Computed values

The (101) facet of Mg₄FeRh₅ (No. 123) (12.0 Å thick) was studied in PBEsol, where its density of states within about 0.2 eV of the Fermi level equals 0.632 states/eV per atom and its largest spin moment on one atom equals 3.222 μB. P_O (next to 1 Ge) in CaTiGeO₅ (No. 15) (1 in every 20 substituted) was studied in r2SCAN, where its calculated widest gap near the Fermi level equals 1.207 eV and its calculated gap between filled and empty levels equals 1.207 eV.